| Compound | System | Functional | Remark | Result |
|---|---|---|---|---|
| α-cristobalite SiO2(101) with 4.9 single silanols per nm² | band of the rock of CH3 bonded to O (2 modes per cell) at the reacting site after the step O-H* + Hf(MeCp)2Me(OMe) → O-Hf(MeCp)2(OMe)* + CH4, 1.6 nm² cell | rev-vdW-DF2 | not checked against measurements; the product may have lower forms | IR intensity per cell with the field normal to the surface 0.2 km/mol |
| clean 2×1-reconstructed Si(001) surface | band of the wag of SiH2 bonded to two Ge (one mode per cell) at the reacting site after the step SiH2(g) → SiH2* (at the two atoms of one dimer (bare Ge and bare Ge)), 2.4 nm² supercell | DFT (PBEsol) | not checked against measurements; the product may have lower forms; rough, from few k-points | IR intensity per cell summed over both in-plane directions 31 km/mol |
| β-Si₃N₄(0001) covered with NH₂ (6.0 nm⁻²) and NH (6.0 nm⁻²) | band of the less bonded N-H stretch of hydrogen-bonded NH2 bonded to Si (one mode per cell) at the reacting site after the step N-H* + Hf(NMe2)4 → N-Hf(NMe2)3* + HNMe2, 1.5 nm² supercell | DFT (PBEsol) | not checked against measurements; the product may have lower forms; rough, from few k-points | IR intensity per cell summed over both in-plane directions 340 km/mol |
| Ge(110) with adsorbed H covering the rest of the surface | band of the bend of SiH bonded to two Cl and Ge (the lower in wavenumber of 2 such; one mode per cell) at the reacting site after the step SiH2Cl2(g) → SiHCl2* + H* (at two bonded surface atoms (bare Ge and bare Ge)), 1.4 nm² supercell | DFT (PBEsol) | not checked against measurements; the product may have lower forms | IR intensity per cell with the field normal to the surface 53 km/mol |
| hydroxylated m-HfO₂(-111) with 2.3 terminal and 2.3 bridging OH groups per nm² | band of the antisymmetric Hf-O stretch of O bonded to three Hf (mixed with the skeletal bend at Hf bonded to seven O; one mode per cell) at the reacting site after the step O-H* + HfI4 → O-HfI3* + HI, 1.3 nm² supercell | DFT (PBEsol) | not checked against measurements; the product may have lower forms; rough, from few k-points | IR intensity per cell summed over both in-plane directions 440 km/mol |
| AlN(10-10), with one NH2 on each top Al and one H on each top N | band of the bend of NH bonded to three Al (the higher in wavenumber of 2 such; one mode per cell) at the reacting site after the step N-H* + MoO2Cl2 → N-MoO2Cl* + HCl, 0.9 nm² cell | rev-vdW-DF2 | not checked against measurements; the product may have lower forms | IR intensity per cell with the field normal to the surface 0.3 km/mol |